Simulation summary

crystal, space group, case, theory, result
In2Ta3S6, R32, (0001) surface, r2SCAN+rVV10, work function φ 4.09 eV
ErOs, Pm-3m, "neutral Os vacancy, Os-rich", r²SCAN, formation energy -0.23 eV
La2SnS5 (lanthanum tin sulfide), #55, -, r2SCAN+rVV10, bulk modulus B_0 82 GPa
ordered In0.2Ga0.7Al0.1As, #1, -, r2SCAN+rVV10, signed distance to the hull of all other phases (positive above) 8 meV per atom; energy of cohesion 3.48 eV atom⁻¹
ordered Mg0.5Zn0.5O, #33, -, r²SCAN, formation energy -2.25 eV atom⁻¹
Y4GaTe3, P4122, -, r²SCAN, magnetic moment 0.00 Bohr magnetons per atom
PaMnSi (protactinium manganese silicide), #62, -, r²SCAN, ρ_calc 9.63 g/cm³; energy of cohesion 5.23 eV atom⁻¹; total DOS at the Fermi energy 0.651 per eV per atom
MgZn2-type HfAl2, -, (10-10)-oriented surface, r²SCAN, specific surface energy 1.84 J/m^2
magnesium acetylide, #136, -, r2SCAN+rVV10, bulk modulus B_0 85 GPa
RhGe16F31, P1, -, r2SCAN+D4, formation energy -2.10 eV atom⁻¹
RbBa4O4, I4/m, compare: mixture, GGA-PBEsol, E_g (PBEsol) 0.00 eV
Pb5La2S8 (lead lanthanum sulfide), #12, -, r2SCAN+rVV10, G 29 GPa; E 75 GPa